Calculated properties

According to PBEsol, ScAu2Ga7 in I4/mmm, #139 has a volume per atom of 17.9 Å3/atom.